Simulation summary

a 6-atom Au cluster on bare MgO(100), unreacted with the surface by r²SCAN+rVV10 (remark: this method missed its lab check; a larger cell may hold a lower, longer shape; the flat form isn't level) -> energy of the heaped or upright form less the flat-lying form -0.17 eV
monoclinic HfO2 in P21/c, interstitial Mo, charge +3, spin 1/2, about C1 symmetry, nucleus: O with 1 Mo at 2.09 Å, 3 Hf at 2.10 to 2.28 Å and 1 O at 2.40 Å, 2.09 Å from the atom with the most spin by r²SCAN on HSE06 geometries (remark: in a test radical the isotropic part was over 25% off the all-electron value) -> ¹⁷O isotropic hyperfine coupling constant -7.45 MHz, ¹⁷O dipolar hyperfine coupling T (A∥ = a_iso + 2T) -4.89 MHz
loss of one O atom from adsorbed RuO₃ to the Ru(0001) surface, leaving RuO₂* and O* by r²SCAN+rVV10//rev-vdW-DF2 (remark: this method puts whole depositions too far uphill) -> reaction energy for separately adsorbed reactants and products -0.84 eV
Be-doped InAs (F-43m, 5.6×10²⁰ cm⁻³, 3.12% of In sites substituted), neutral dopant repeated periodically, cell clamped at the dopant-free r2SCAN+rVV10 lattice, SO coupling ignored by r2SCAN (remark: not checked against measurements) -> theoretical bandgap of the undoped material 0.128 eV
gaseous PdO2, name: palladium dioxide by B2GP-PLYP-D3(BJ)//ωB97X-D3(BJ) (remark: the singlet is spin-contaminated, so the true gap may differ much; a ground state's spin is unsure) -> ΔE(triplet → singlet) excluding zero-point energy 0.09 eV
substitutional Cl at the O site in amorphous InGaZnO₄ quenched at 3 K/ps, O site originally coordinated by Ga (1.84 Å) and two In (2.06, 2.12 Å), E_F at the CBM, referenced to ½Cl₂ and ½O₂ by r2SCAN (remark: a learned potential made the glass; not checked against measurements; one site in one model; the ion has left its site, so it's more like an interstitial near a neutral vacancy; includes a lasting rearrangement of the glass) -> defect formation energy E^f[X^q] for q = -1 3.82 eV
amorphous Si₃N₄ surface with 4.3 NH₂ nm⁻² and 4.3 NH nm⁻², reaction N-H* + Mo(NtBu)2(NMe2)2 → N-Mo(NtBu)2(NMe2)* + HNMe2 (Mo(NtBu)2(NMe2)2 = bis(tert-butylimido)bis(dimethylamido)molybdenum) at a full inhibitor layer of acetylacetone (enol) (bound by Hacac + NH2* → C5H7O2* + NH3; 3.4 per nm²), less one molecule per cell,, lateral cell area 1.16 nm², under 10 Pa of gas by transition-state theory on rev-vdW-DF2//r²SCAN+rVV10 (remark: not checked against measurements; crowded by its periodic images; from a constrained structure, not a true saddle; its edge-sharing tetrahedra may be unusually reactive; one patch of a glass that a learned potential made; the slab has a lower form; with estimated vibrations) -> base-10 logarithm of the per-site net rate in s⁻¹ at 150 °C, assuming no competing reactions -37.0, base-10 logarithm of the per-site net rate in s⁻¹ at 250 °C, assuming no competing reactions -30.9, base-10 logarithm of the per-site net rate in s⁻¹ at 350 °C, assuming no competing reactions -26.8
Al(CH₃)₃* + MoO₂F₂* → Al(CH₃)₃F* + MoO₂F* on Mo(110) by r²SCAN+rVV10//rev-vdW-DF2 (remark: this method puts whole depositions too far uphill) -> reaction energy for separately adsorbed reactants and products -0.13 eV
cluster of 6 Rh atoms on graphene, most stable three-dimensional or standing geometry by r²SCAN+rVV10 -> shortest Rh-Rh distance in the cluster 2.45 Å, nearest-neighbour distance to surface C 2.25 Å, total Bader charge of the cluster 0.50 e, total Hirshfeld spin moment of the cluster 7.7 μB, binding energy of the cluster to the surface, relative to the free cluster in the same frozen geometry (positive if bound) 2.59 eV
a free-standing (101) film of 8 cation layers cut from polar orthorhombic (Pca21) Hf0.5Zr0.5O2, polar axis c, Hf and Zr in alternate planes, with 4 H2O taken up on each face per 37 Å² cell by r²SCAN+rVV10 (remark: not checked against measurements; it may have no barrier to the lower form; only metastable) -> mean cation–O bond length for 3-coordinate O on the positively polarized surface 2.09 Å, average q_Bader of O bound to 3 cations (P+ face) -1.32 e, ⟨d(M–OH)⟩ for OH bound to 1 cation on the P+ face 2.09 Å, mean q_Bader of OH bound to 1 cation (P+ surface) -0.69 e, average bond length of OH coordinated to 2 cations on the positively polarized surface 2.16 Å, ⟨q_Bader⟩ for OH coordinated by 2 cations on the positive polar face -0.69 e
gas-phase dissociative ionization e⁻ + BH3(thf) → BH3 + THF⁺ + 2 e⁻, thf: tetrahydrofuran by r²SCAN-D4//ωB97X-D3(BJ) (remark: not checked against measurements) -> thermochemical threshold at 0 K 9.82 eV
amorphous 5:1:6 indium-gallium-zinc oxide, O atom (bonded to 2 In, 1 Ga and 1 Zn; 3.85 Å from the defect) at interstitial H (charge -1; as a hydroxyl; nearest metals Zn at 2.1 Å, In at 2.4 Å, Zn at 2.5 Å, Zn at 2.6 Å and Zn at 2.9 Å) by LAK on r²SCAN geometries (remark: such values missed their lab check; a learned potential made the glass; the structure isn't a minimum in HSE06; it may ionize in a larger cell; metals trap two of the electrons, and in HSE06 such forms are almost never as stable as charge +1; includes a lasting rearrangement of the glass) -> nuclear quadrupole coupling constant C_Q of ¹⁷O -2.60 MHz
AlN in non-crystalline form, one Ne atom by r²SCAN on r²SCAN+rVV10 geometries (remark: not checked against measurements; a learned potential made the glass; in some cells counted from a lower form of the glass) -> median migration energy E_m of 5 model cells (deepest site to the peak of the lowest-barrier path across the glass) 2.78 eV
the gas-phase reaction BH2N(CH3)2 → BN(CH3)2 + H2 by transition-state theory on ωB97M(2)//PBE0-D3(BJ) with Lindemann falloff (remark: the same calculation in ωB97M-V missed its lab check on main-group rates) -> base-10 logarithm of the reaction rate constant in s⁻¹ at 300 °C in N₂ at 100 Pa -21.8
amorphous ternary oxide containing indium and gallium in a mole ratio of 1 to 2, O atom (bonded to 1 In and 2 Ga at 1.83 to 2.19 Å), pristine, quenched model 2 by r2SCAN (remark: such values missed their lab check; a learned potential made the glass) -> nuclear quadrupole coupling constant C_Q of ¹⁷O -4.93 MHz, asymmetry parameter η of the electric field gradient tensor 0.79
clean Si(001)-2×1, reaction SiHCl3(g) → SiCl3* + H* (dissociative adsorption) at neighbouring atoms of two dimers in one row (bare Ge and bare Ge), 2.36 nm² cell by transition-state theory on r²SCAN+rVV10 (remark: this method missed its lab check on barriers; a state with two lone dangling bonds may have a lower, spin-polarized form) -> common logarithm of the barrier-crossing frequency per free site, in s⁻¹, from the gas at 1 Torr and 400 °C 0.7, common logarithm of the barrier-crossing frequency per free site, in s⁻¹, from the gas at 1 Torr and 600 °C 0.9, common logarithm of the barrier-crossing frequency per free site, in s⁻¹, from the gas at 1 Torr and 800 °C 1.0, common logarithm of the barrier-crossing frequency per free site, in s⁻¹, from the gas at 1 Torr and 1000 °C 1.2, lg(k/s⁻¹), adsorbed state → TS, at 400 °C 8.9, lg(k/s⁻¹), adsorbed state → TS, at 600 °C 9.5
molybdenum disilicide (MoSi₂) in I4/mmm, free-standing [001] nanowire (d = 1.28 nm), 75-atom Mo₂₅Si₅₀ repeat unit by PBEsol on rescaled r²SCAN geometries (remark: this method missed its lab check on elements' work functions) -> work function 4.35 eV
isolated W adatom on strained Cu(100) (in-plane ε_xx = ε_yy = −1.5%) by transition-state theory on PBEsol with r²SCAN+rVV10's prefactor (remark: not checked against measurements; functionals disagree on its spin; the prefactor is assumed, and may be tenfold off) -> atomic exchange rate per path, adatom with surface atom, at 25 °C 1.7 s⁻¹, atomic exchange rate per path, adatom with surface atom, at 100 °C 480 s⁻¹, atomic exchange rate per path, adatom with surface atom, at 250 °C 290000 s⁻¹, atomic exchange rate per path, adatom with surface atom, at 400 °C 1e+07 s⁻¹
Zn and Zr co-doped wurtzite AlN (16.7% and 16.7% of cation sites, respectively), (0001) film, ε_xx = ε_yy = +2%, single SQS cell (Al₃₂Zn₈Zr₈N₄₈) by PBEsol (remark: not checked against measurements) -> ε_11^S (static, ⊥ c) 11.02, κ_33 (static, fixed strain) 16.35
titanium nitride (TiN) in Fm3̄m, aluminum diffusing interstitially by RPBE on r²SCAN geometries (remark: not checked against measurements) -> 3D migration barrier 1.75 eV, dissolution energy of Al at the rate-limiting saddle point (reference: bulk aluminum) 9.43 eV
the reaction Al(CH3CH(CH2)CH3)(acac)* → Al(CH3CH(CH2)CH3)* + acac* on Al/Rh-terminated RhAl(110), acac: acetylacetonate by rev-vdW-DF2 (remark: this method missed its lab check; no saddle was found on the path) -> E_a along the proposed path (from the adsorbed reactant) 1.27 eV
phosphosilicate glass with one P to eight Si (modelled as Si32P4O74), reaction Si-O + NH3 → Si-NH2 + H-O of one molecule with one Si-O bond, at one 1.63 Å bond picked for a low transition state and for a low product, with the attacked Si bonded to 4 O, and the leaving O to 1 P and 1 Si at an angle of 155° to the bond by r²SCAN on r²SCAN+rVV10 geometries (remark: the same calculation in r2SCAN+rVV10 missed its lab check on reaction energies; the glass is a bond-switching model) -> Δ_rE relative to the infinitely separated molecule and glass, negative if exoergic -0.06 eV
aqueous scission of the tungsten–oxygen bond in WO₂(OH)-OWO₂OH (a molecular model for WO₃) by HF in the presence of H₃O⁺, explicit solvation by 3 extra waters, 1 molar etchant in preassociated form, bond from metal to entering group formed first by ωB97M-V/SMD//B3LYP-D4 (remark: this method missed its lab check; includes the metal's uptake of water; the metal may hold too few waters; forms with a further bridge, which can be much lower, were left out) -> electronic energy of the post-reaction complex with respect to the separated reactants -124.9 kJ mol⁻¹
Al-substituted rutile TiO₂ (16-f.u. supercell, 2 Al_Ti, 1 oxygen vacancy), lowest arrangement found, (001) film at -2% biaxial strain, space group Fmm2, the ideal rutile cell's axes a ≤ b by r²SCAN+rVV10 (remark: not checked against measurements; the rutile cell can't hold a distortion that may lower it; functionals disagree on whether it's polar; the cell is polar, so this may be a frozen ferroelectric's response; undoped rutile TiO2 comes out much too soft; includes local shifts around the defects) -> ionic polarization calculated from formal charges 7.4 μC/cm2